Computed values

With r²SCAN, we obtain for a neutral As vacancy (site 3 of 5) in In2Ga5P2As5 (space group Imm2) (28-atom cell, from the pure elements) a defect formation enthalpy ΔHf of 3.0 eV. Calculations on SnTiZrS6 (space group P1) with rev-vdW-DF2 yield an effective mass of electrons of 0.72 mₑ. With optB88-vdW, we obtain for WTaN (space group P31m) a computed band gap of 0.0 eV. Calculations on a (010) slab of ordered In0.25Ga0.75P0.25As0.75 (space group P1) (4.0 Å film) with r²SCAN yield a computed band gap of 2.0 eV. With GGA-PBEsol, we obtain for a neutral Sb vacancy in a sheet of MgSb2F8 (33-atom cell) a net μ_spin per cell of 1 Bohr magnetons and a largest local magnetic moment (spin contribution) of 0.387 Bohr magnetons. Calculations on a Pb-for-Sn substitution in Sn2Hf3S2Se8 (space group P-3m1) (1 in 6) with HSE06+D3(BJ) (remark: doubtful) yield a computed width of the largest electronic gap close to EF of 0.542 eV. Calculations on Ga2Te5 (space group C2/m) with HSE06+D3(BJ) yield a K0 of 28 GPa. Calculations on the (100) surface of USi2 (space group I41/amd) (5.8 Å film) with HSEsol (remark: doubtful: it includes the strain energy of another functional's geometry) yield a surface energy σ of 1.8 J/m^2. With GGA-PBEsol, we obtain for a (10-11) slab of Y3Ca (space group P6_3/mmc) (8.5 Å film) a WF of 3.1 eV. Calculations on MoSeTe (space group P6_3mc) with r²SCAN yield a computed direct band gap of 1.318 eV. With r²SCAN+rVV10, we obtain for a Li-for-Ag substitution (next to 4 Ag and 12 Au) in Ag3Au8Sr (space group Cm) (16.7% Li) a near-Fermi-level density of states (DOS, window half-width ≈ 0.4 eV) of 0.263 states/eV per atom. With vdW-DF2, we obtain for a (10-10) slab of Hf4CN3 (space group P-3m1) (10.9 Å film) a near-Fermi-level density of states (DOS, window half-width ≈ 0.2 eV) of 0.314 states/eV per atom. With HSE06, we obtain for BiCaSrKO5 (space group Imm2) a mass per unit volume of 5.207 g cm⁻³, an avg. NN distance rNN of 2.242 Å, a lattice parameter along the a axis of 4.177 Å, a lattice constant b of 6.138 Å, a c-axis length of 11.34 Å and an average distance from Sr to its 7 nearest neighbors of 2.578 Å. With r²SCAN, we obtain for ordered YSn0.75Si1.25 (space group C2) (remark: doubtful: it includes the strain energy of another functional's geometry) a ΔH_mix relative to YSi2 (I41/amd) and YSn2 (I41/amd) of 80.48 meV/atom. Calculations on ordered Mg0.5Zn0.5S0.75Te0.25 (space group Cm) with HSE06 yield a computed direct band gap of 2.197 eV. With PET-MAD-S 1.6 (machine-learned potential), we obtain for Ga2Au3Y (space group C2/m) a cell volume per atom of 19 Å³/atom.